First-principles data

Task: estimate the r2SCAN ΔSCF result for an O atom (of a hydroxyl; neighbours Zn at 2.01 Å (which has 5 O), In at 2.14 Å (5 O); H at 0.979 Å; 0.98 Å from the defect) at an O vacancy holding two H (charge +2; as one H on metal and a hydroxyl; the missing O was bonded to 2 In and 1 Ga; nearest metals Ga at 1.8 Å, In at 2.4 Å, Zn at 2.9 Å, In at 3.0 Å and In at 3.7 Å) in a-InGaZnO4 (cooling rate 270 K/ps) (remark: a learned potential made the glass; without the cell's charged background, about 0.2 eV higher per unit of positive charge).
Answer: O 1s core-level binding energy shift relative to the O average in the defect-free film 1.22 eV

Q: What does PBEsol ΔSCF on r2SCAN+rVV10 geometries give for an O atom (in a molecule with no bond to the surface; bonded to C and Si; one of 2 alike) of intact adsorbed (3-aminopropyl)triethoxysilane on α-cristobalite SiO2(101) with 4.9 single silanols per nm² (coverage 0.61 per nm²) (remark: not checked against measurements)?
A: The core-level O 1s binding-energy shift (relative to O bonded to C and Si in gaseous APTES) is 0.05 eV.